{"formula": "Cs5Rb3Te4", "sg": "Pm", "xc": "r2SCAN", "mean interatomic distance between cesium and its 4 nearest neighbouring atoms [Å]": 3.909, "mean interatomic distance between rubidium and its 4 nearest neighbouring atoms [Å]": 3.755}
{"formula": "CsRbH2Po2", "sg": "Amm2", "xc": "r2SCAN", "mean interatomic distance between cesium and its 4 nearest neighbouring atoms [Å]": 3.356}